Computed values

compound, system, functional, remark, result
polar orthorhombic (Pca21) ZrO2 with Nd on 6.25% of the cation sites and compensating vacancies on 1.56% of the O sites, "(111) film at 0% biaxial strain, one quasi-random Zr30Nd2O63 cell, single domain, axis 1 the long one and 3 along the polarization as counted from fluorite", r2SCAN+rVV10, not checked against measurements, elastic constant C11 347 GPa; elastic constant C22 361 GPa; elastic constant C33 356 GPa; elastic constant C23 120 GPa; elastic constant C13 108 GPa; elastic constant C12 137 GPa
insertion reaction WOF4 + SiCl2 → WO(SiCl2F)F3 in the gas phase, -, ωB97X-D3(BJ), -, "W-F distance (broken bond, in the product) 3.49 Å; W-F Mayer bond order (broken bond, in the product) 0.00; W-Si distance (new bond in the product) 2.56 Å; W-Si Mayer bond order (new bond in the product) 0.86; Si-F distance (new bond in the product) 1.59 Å; Si-F Mayer bond order (new bond in the product) 1.18"
a-In–Ga–Zn–O with cation ratio In:Ga:Zn = 1:3:6, "O atom (bonded to 2 In and 1 Zn; 3.27 Å from the defect) at an O vacancy holding two H (charge 0; as two H on metals; the missing O was bonded to 1 In, 1 Ga and 1 Zn; nearest metals Ga at 2.2 Å, Zn at 2.2 Å, In at 2.3 Å, Zn at 3.3 Å and Zn at 3.5 Å)", HSE06 on r2SCAN geometries, such values missed their lab check; a learned potential made the glass, quadrupole coupling C_Q of ¹⁷O 4.62 MHz
pair of C11b MoSi2(110) leads with 11.3 × 10¹⁴ atoms cm⁻² of Cl between them, "layers listed bottom to top, close-packed directions aligned", PBEsol + Landauer transport, "the same calculation in r2SCAN missed its lab check on sharp joins of pure metals; an idealized interface; sensitive to the cell, as the crystal has few channels", specific resistance 80.6 fΩ m²; mean electron reflection probability 90.7 %; Landauer conductance per area 0.01126 ×10¹⁵ S/m²
CHC(O)CHO on the (111) surface of copper, -, rev-vdW-DF2, -, net Bader charge on the adsorbate -0.83 e; work function change on adsorption (one adsorbate per 0.9 nm²) 0.44 eV; highest harmonic wavenumber of the adsorbate 2897 cm-1
amorphous Si3N4 with 4.3 NH2 and 4.3 NH per 100 Å² of surface, "HfCl4 adsorbed on a full inhibitor layer of methanesulfonic acid (bound by MeSO3H + NH2* → CH3SO3* + NH3; 3.4 per nm²), less one molecule per cell,, 1.16 nm² supercell, gas pressure 10 Pa", transition-state theory on ωB97M-V//r2SCAN+rVV10, not checked against measurements; a better pose may have been missed; one patch of a glass that a learned potential made; the slab has a lower form; with estimated vibrations, "log10 of the equilibrium fractional coverage by the intact molecule, ignoring reactions (250 °C) -1.0"
Mo(CH2CHCHCH2)(CH2CHCCH2)* → Mo(CH2CHCHCH2)* + CH2CHCCH2* on Mo(110), -, harmonic transition-state theory on rev-vdW-DF2, "this method missed its lab check on barriers; the barrier may be far too high, as the path may not begin at the reactant's lowest pose", "log10 of the forward rate constant in s⁻¹ (200 °C) 0.9; log10 of the forward rate constant in s⁻¹ (300 °C) 3.3; log10 of the forward rate constant in s⁻¹ (400 °C) 5.0; log10 of the backward rate constant in s⁻¹ (300 °C, per site at unit coverages) -0.1"
gas-phase reaction PMe3 → PMe2 + Me, -, a collision-limit estimate on CCSD(T)//PBE0-D3(BJ), not checked against measurements, log10 of an upper bound on the high-pressure rate constant in s⁻¹ (200 °C) -14.6; log10 of an upper bound on the high-pressure rate constant in s⁻¹ (300 °C) -8.8; log10 of an upper bound on the high-pressure rate constant in s⁻¹ (400 °C) -4.7
reaction Ir(acac)3(g) + 9 (CH3)2NNH2(g) → Ir(s) + 9 CH3NCH2(g) + 9 HCN(g) + 6 CO(g) + 39/2 H2(g), acac: acetylacetonate, ωB97M-V with measured sublimation enthalpies, this method missed its lab check, reaction enthalpy at 298 K 18.46 eV
Fe-doped antipolar orthorhombic Pbca ZrO2 with 12.5% Fe on the cation sites and 3.12% charge-compensating O vacancies on the O sites, "cell and ions relaxed to zero stress, single Zr28Fe4O62 SQS cell", HSE06 on r2SCAN+rVV10 geometries, not checked against measurements, highest filled level relative to the polar Pca21 phase's (aligned at the anions) -0.13 eV; lowest empty level relative to the polar Pca21 phase's (aligned at the anions) 0.04 eV
Ti(C2H4)Cl3 on Al-terminated γ-TiAl(110), -, optB88-vdW//rev-vdW-DF2, the same calculation in rev-vdW-DF2 missed its lab check, "formation energy (against Ti(s), CH4(g), HCl(g) and H2(g)) -4.21 eV"
H-passivated Si(111) surface with one H per top-layer Si, "ordered monolayer of the alkyne C8H6 (Si-H* + R-C≡CH → Si-CH=CHR*, R = phenyl)", BEEF-vdW on rev-vdW-DF2 geometries, "not checked against measurements; a small difference, which magnifies errors", "reaction energy per added molecule (on going from 3.13 to 3.91 per nm², negative if favourable) -2.6 eV; reaction energy per added molecule (on going from 3.91 to 5.21 per nm², negative if favourable) -0.7 eV"
non-crystalline SiO2 with 4.1 surface OH groups per square nanometer, "reaction O-H* + PCl3 → O-PCl2* + HCl, slab cell with a surface area of 1.45 nm²", r2SCAN+rVV10, one patch of a glass that a learned potential made; the slab has a lower form, "H-Cl distance at the transition state (a bond that the reaction forms) 2.66 Å; P-O distance at the transition state (a bond that the reaction forms) 2.47 Å; H-O distance at the transition state (a bond that the reaction forms) 1.58 Å; O-H distance at the transition state (a bond that the reaction breaks, shorter of two) 0.97 Å; O-H distance at the transition state (a bond that the reaction breaks, longer of two) 1.00 Å; P-Cl distance at the transition state (a bond that the reaction breaks) 2.37 Å"
hydrogenated amorphous silicon (a-Si:H) containing 10% hydrogen (H12Si108 supercell), "one NO molecule, energetically preferred site in one glass model, centered 2.33 Å from the nearest atom of the unperturbed network, closest approach N–H at 2.24 Å", r2SCAN+rVV10, "not checked against measurements; a learned potential made the glass; the search can miss sites where the gas takes an electron or reacts; for the intact gas, which may also react with the glass", "solution energy (from the free gas, negative if bound) -0.21 eV; zero-point correction to the solution energy 0.03 eV"
clean (110) surface of tungsten, "reaction [C2H5O]* + MoCl5 → Cl* + [C2H5O]MoCl4 at a full inhibitor layer of ethanol (bound by EtOH → C2H5O* + ½ H2; 6.7 per nm²), slab cell with a surface area of 1.48 nm²", optB88-vdW//r2SCAN+rVV10, not checked against measurements; other bonds change too; the separated products may be too high, reaction energy (from the separated reactants to the separated products) -0.45 eV
the gas-phase dissociative electron attachment e⁻ + HfEtCl3 → HfCl3 + C2H5⁻, -, CCSD(T)//ωB97X-D3(BJ), not checked against measurements, thermochemical threshold energy at 0 K 3.39 eV
the reaction Al(CH3CH(CH2)CH3)3Cl* + Ir(CO)3* → Al(CH3CH(CH2)CH3)2Cl* + Ir(CH3CH(CH2)CH3)(CO)3* on Al/Ir-terminated IrAl(110), -, harmonic transition-state theory on RPBE//rev-vdW-DF2, "an adsorbate has partly split; the barrier may be far too high, as the path may not begin at the reactant's lowest pose; the path may not begin at the reactant's pose", "log10 of the backward rate constant in s⁻¹ (300 °C, per site at unit coverages) -7.2"
removal of one iodine atom from an isolated AlBr2I molecule to leave AlBr2, -, PBE0-D3(BJ)//ωB97X-D3(BJ), not checked against measurements, bond dissociation energy at 0 K 3.33 eV
"Co(CO)(NO)(a) → Co(NO)(a) + CO(a), CoSi2(110), Co/Si termination", -, rev-vdW-DF2, this method puts whole depositions too far uphill, reaction energy (each species adsorbed separately) -0.64 eV
gaseous C2F6, name: hexafluoroethane, binary-encounter-Bethe (BEB) theory on Hartree-Fock orbitals with an ωB97M-V threshold, not checked against measurements; its ionization threshold is unsure, total electron-impact ionization cross section at 200 eV 7.66 Å²; total electron-impact ionization cross section at 500 eV 5.28 Å²; total electron-impact ionization cross section at 1000 eV 3.42 Å²
low-density amorphous InGaZnO4 (5.53 g/cm³), "O atom (neighbours Zn at 1.95 Å (which has 3 O), Zn at 1.95 Å (4 O), In at 2.08 Å (5 O); 3.38 Å from the defect) at an O vacancy (charge 0; the missing O was bonded to 1 In, 1 Ga and 2 Zn; nearest metals In at 1.9 Å, Zn at 2.0 Å, Zn at 2.2 Å, Ga at 2.3 Å and Zn at 3.6 Å)", HSE06 on r2SCAN geometries, such values missed their lab check; a learned potential made the glass, quadrupole coupling C_Q of ¹⁷O 4.48 MHz; field-gradient asymmetry η 0.58
"rearranged form of bare C54-TiSi2(001), after adsorbing 7.7 Cl per nm²", "reaction Cl(g) → Cl(surface), A = 1.57 nm² per surface cell", rev-vdW-DF2//r2SCAN+rVV10, "not checked against measurements; a rebuilt layer, which a real surface needn't reach", mean reaction energy (from zero up to this coverage) -3.76 eV
MoF/β-Mo2N(001) (mixed Mo/N termination), -, RPBE//rev-vdW-DF2, the same calculation in rev-vdW-DF2 missed its lab check, "formation energy (against Mo(s), HF(g) and H2(g)) 0.08 eV"
"Ta–Au pair (neutral atoms, isolated)", lowest-energy spin-unrestricted solution found, scalar-relativistic r2SCAN, -, expectation value of S² (1.6 Å apart) 6.01; expectation value of S² (1.8 Å apart) 6.02; expectation value of S² (2 Å apart) 6.02; expectation value of S² (2.2 Å apart) 6.01